Simulation summary

Task: estimate the DFT-PBEsol result for Zr interface diffusion at the Ir(111) ∥ α-quartz SiO$_2$(0001) CSL interface (O-terminated) (13:4 coincidence cell, rotation angle 13.9°, SiO$_2$ strained by -0.4% and -0.4%) (remark: the same calculation in r2SCAN missed its lab check; an idealized interface).
Answer: excess energy of Zr on a substitutional site over the most favorable Zr configuration there 0.00 eV and energy of the Zr–vacancy pair on the Ir lattice sites above the Zr ground-state configuration there 0.14 eV

Task: estimate the DFT-r2SCAN result for intergranular zirconium diffusion along the Σ3(111)[1-10] symmetrical tilt boundary in fcc copper (remark: this method missed its lab check).
Answer: excess energy of Zr on a substitutional site over the most favorable Zr configuration there 0.00 eV and energy of the Zr–vacancy pair on the Cu lattice sites above the Zr ground-state configuration there 0.81 eV

Q: What does RPBE give for Zr diffusing along a symmetric Σ5 (310)[001] tilt boundary in BCC molybdenum (remark: the same calculation in r2SCAN missed its lab check)?
A: The excess energy of Zr on a substitutional site over the most favorable Zr configuration there is 0.00 eV, the energy of the Zr–vacancy pair on the Mo lattice sites above the Zr ground-state configuration there is 0.91 eV and the relative energy of the Zr interstitial or interstitialcy, referenced to the most stable Zr state there is 1.92 eV.